With r2SCAN+U, we obtain for La3FeO6 [Cmc21] an electron density of states mass of 5.5 m_e, an effective density of conduction states at 300 K of 3.2e+20 per cm³, a distance to the next conduction band of its spin of 0.00 eV, a distance to the conduction bottom of the other spin of 1.06 eV, a hole mass of 6.8 m_e and a hole density of states mass of 5.5 m_e. Calculations on Rb$_2$Mg(SeO$_4$)$_2$·6H$_2$O [P2$_1$/c] with HSE06 yield a calculated band gap of 6.24 eV.